DFT results

| Crystal | Space group | Method | Result |
|---|---|---|---|
| YTaC2 | R-3m | r2SCAN+SOC | density of states at the Fermi level 0.143 states/eV per atom |
| elemental bismuth | Fm-3m, no. 225 | SCAN | density of states at the Fermi level 0.705 states/eV per atom; ⟨vF⟩ 12.63 10⁵ m/s |
| RuCoRh | P3m1, no. 156 | DFT (PBEsol) | density of states at the Fermi level 1.284 states/eV per atom; ⟨vF⟩ 3.891 10⁵ m/s; spin polarization near the Fermi level -15.08 %; maximum spin magnetic moment on a single atom 1.327 Bohr magnetons |
| TaVO4 | Cmmm, no. 65 | DFT (PBE) | density of states at the Fermi level 0.475 states/eV per atom; spin polarization near the Fermi level 96.01 %; maximum spin magnetic moment on a single atom 1.755 Bohr magnetons |